* Nb2TiVS8 (Cm, no. 8): HSE06 hybrid DFT magnetization M 0.17 μB/atom
* La8Co4O17 (C2, no. 5): PBE+U enthalpy of formation -3.04 eV/atom
* ordered W0.5Mo0.5O3, sheet: HSE06 hybrid DFT computed band gap 1.19 eV
* InNaO (P4/mmm, no. 123): DFT-LDA average volume per atom 15.7 Å³ per atom